Computed values

Formula	Symmetry	Case	Theory	Density of states within about 0.2 eV of the Fermi level [states/eV per atom]
AuAl8	I4/mmm	(001) surface, 8.0 Å film	LDA	0.464